Q: What does rev-vdW-DF2 give for a single Ni_Ti substitution 2.2 Å below the (100) surface of TiN?
A: The height of Ni relative to the top atomic plane of the clean surface is -1.66 Å, the off-center displacement of Ni is 0.57 Å, the shortest d(Ni–N) is 1.92 Å, the shortest d(Ni–Ti) is 2.52 Å, the QTAIM charge of Ni is 0.49 e and the largest shift in a host atom's position is 0.26 Å.

Q: What does rev-vdW-DF2 give for Si/Ti-terminated TiSi(210) with one Si atom 5.0 Å below the surface replaced by Ni (axes b < c < a)?
A: The height of Ni relative to the top atomic plane of the clean surface is -4.92 Å, the off-center displacement of Ni is 0.09 Å, the shortest d(Ni–Si) is 2.27 Å, the shortest d(Ni–Ti) is 2.55 Å, the QTAIM charge of Ni is -1.26 e and the largest shift in a host atom's position is 0.08 Å.

Q: What does rev-vdW-DF2 give for the Co/Si-terminated CoSi$_{2}$(110) slab with Ni substituted for one of its top-layer Si atoms (Ni relaxes off the site) (remark: metastable, as the impurity lies lower away from the site)?
A: The height of Ni relative to the top atomic plane of the clean surface is -1.88 Å, the off-center displacement of Ni is 2.26 Å, the shortest d(Ni–Si) is 2.38 Å, the shortest d(Ni–Co) is 2.56 Å, the QTAIM charge of Ni is -0.19 e and the largest shift in a host atom's position is 0.27 Å.

Q: What does rev-vdW-DF2 give for Ni_Ti in the outermost plane of the mixed Si/Ti-terminated C54-TiSi$_{2}$(131) surface (axes a < b < c)?
A: The height of Ni relative to the top atomic plane of the clean surface is -0.55 Å, the off-center displacement of Ni is 0.50 Å, the shortest d(Ni–Si) is 2.38 Å, the shortest d(Ni–Ti) is 2.72 Å, the QTAIM charge of Ni is -0.43 e and the largest shift in a host atom's position is 0.26 Å.

Q: What does rev-vdW-DF2 give for Si/Ti-terminated Ti$_{5}$Si$_{3}$(0001) with one Si atom 5.1 Å below the surface replaced by Ni?
A: The height of Ni relative to the top atomic plane of the clean surface is -5.10 Å, the off-center displacement of Ni is 0.04 Å, the shortest d(Ni–Ti) is 2.56 Å, the shortest d(Ni–Si) is 2.88 Å, the QTAIM charge of Ni is -1.48 e and the largest shift in a host atom's position is 0.08 Å.